We ran RPBE//rev-vdW-DF2 on the reaction RuOF4* → RuF4* + O* on Ru(0001) precovered with 9.8 O per nm² (1.02 nm² cell) and found that its transition-state energy referenced to the vapour-phase reactant is 0.58 eV and its TS energy shift, covered minus clean surface, gas-referenced is 3.52 eV.